According to MACE-MPA-0 (machine-learned potential), MoNiAl$_{2}$ in Fm$\bar{3}$m, No. 225 (biaxially strained by +2% in the (001) plane) has an energy relative to the unstrained cell of 6.275 meV/atom and a mean in-plane stress, positive in tension of 3.852 GPa. According to GGA-PBEsol, Rb$_{2}$Mg$_{2}$PSb in P4mm, No. 99 has a lowest optical phonon at the zone centre (negative if imaginary) of 63.52 cm⁻¹.